Within r2SCAN, LaNi$_{12}$B$_6$ (Cmc2$_1$) is found to have a v$_L$ of 6.59 km s⁻¹, a S-wave velocity V$_S$ of 3.60 km s⁻¹ and a Debye temp. of 552 K.
tellurobismuthite (bismuth(III) telluride) was studied in revPBE (remark: it relaxed far from the starting structure; the highest of several in any direction), where its ω$_{LO}$(Γ) equals 136 cm-1.